DFT results

- magnesium zinc sulfide MgZnS₂ in Pna2₁, #33: evGW0 calculated VBM–CBM gap 4.86 eV
- titanium zinc antimonide Ti₂ZnSb₃ in P4₂/nmc, #137: DFT (r2SCAN) volume per atom 20.3 Å^3/atom
- Sr₂TiGeO₆ in Fm3̄m, #225: DFT (r2SCAN) volumetric mass density 5.69 g/cm3, energy above the convex hull of competing phases 9 meV per atom, cohesive energy (E_coh) 5.90 eV atom⁻¹
- molybdenum iron arsenide MoFe₆As₄ in I4mm, #107: DFT (r2SCAN) volume per atom 17.5 Å^3/atom
- W₅NiSi₁₀P₂₀ in Cmc2₁, #36: r2SCAN+rVV10 relative area of the most exposed facet family in the Wulff construction 70 %, Wulff shape elongation 1.03
- platinum silver gold boride Pt₃Ag₂Au₃B in P6̄2m, #189, (112̄0) slab: DFT (r2SCAN) (remark: perhaps lowered by a distortion) surface energy 0.88 J/m^2
- Nb3Se8Br4 in P2/m: r2SCAN+rVV10 volumetric mass density 5.13 g/cm3, energy above the convex hull of competing phases 27 meV per atom, cohesive energy (E_coh) 3.98 eV atom⁻¹
- Ni2Ga3 in P-3m1, neutral Ni vacancy: DFT (r2SCAN) vacancy-induced change in total magnetic moment 0.00 Bohr magnetons
- lithium aluminum oxide LiAlO₂ in I4₁/amd, #141: DFT (r2SCAN) calculated VBM–CBM gap 7.15 eV
- VO(PO₄) in P4/n, #85: r2SCAN+D4 volumetric mass density 3.47 g/cm3, energy above the convex hull of competing phases -78 meV per atom
- sodium barium oxide Na₂Ba₄O₅ in P1̄, #2: hybrid DFT (HSE06) calculated VBM–CBM gap 4.15 eV
- lanthanum hafnium fluoride LaHfF₇ in P2₁/c, #14: DFT (r2SCAN) shear elastic modulus 24 GPa, modulus of elasticity in tension 59 GPa
- Ba₂MgSi₂O₇ in P4̄2₁m, #113: hybrid DFT (HSE06) smallest vertical energy difference, up to 5 eV, between the electron band and the next band near the conduction band edge in HSE06 1.05 eV
- NiRu8Zn7Sb8 in Fm-3m, (111) surface: RPBE RPBE adsorption energy of H -0.30 eV
- Sc₁₆Sb₁₅Te in Im3̄m, #229: r2SCAN+rVV10 volume per atom 25.2 Å^3/atom
- LiInHfZrS₆ in C2/c, #15, Cu interstitial defect: r2SCAN+rVV10 ΔV on adding one Cu atom -2.9 Å³, change in total cell magnetisation on addition of one copper atom 0.00 Bohr magnetons
- Pd5AlTe in P4/mmm: DFT (r2SCAN) volume per atom 16.7 Å^3/atom
- Y₈O₁₀(O₂)F₂ in C2/m, #12: DFT (r2SCAN) surface energy weighted by Wulff facet area fractions 0.81 J/m^2, relative area of the most exposed facet family in the Wulff construction 57 %, flatness of the Wulff construction 2.49, Wulff shape elongation 1.15, 5 nm particle formation energy -3.647 eV atom⁻¹
- cesium tantalum oxide Cs₆TaO₄ in C222₁, #20, (131) slab: r2SCAN+rVV10 (remark: perhaps lowered by a distortion) surface energy 0.11 J/m^2
- intermetallic VW₈In in R3m, #160: DFT (r2SCAN) volumetric mass density 16.93 g/cm3, energy above the convex hull of competing phases 158 meV per atom, cohesive energy (E_coh) 6.97 eV atom⁻¹, density of states at the Fermi energy 0.37 per eV per atom
- PbZnTeO₆ in P321, #150: DFT (r2SCAN) volumetric mass density 7.62 g/cm3, energy above the convex hull of competing phases -14 meV per atom, cohesive energy (E_coh) 3.83 eV atom⁻¹
- cerium rhodium arsenide CeRh₂As in Pnma, #62: DFT (r2SCAN) volume per atom 17.9 Å^3/atom
- Mg3CdV4F16 in Cmm2: r2SCAN+U volume per atom 12.2 Å^3/atom
- barium rhodium antimonide BaRh₂Sb₂ in P4/nmm, #129: r2SCAN+rVV10 (remark: the magnetic order is undecided) net spin moment 0.08 Bohr magnetons per atom